[r2SCAN] GaScSb2SeTe5 (Pm) (remark: doubtful: it includes the strain energy of another functional's geometry): excess enthalpy over a mechanical mixture of Pm GaSb3SeTe5 and Pm GaSc3SeTe5 = -1.945 meV/atom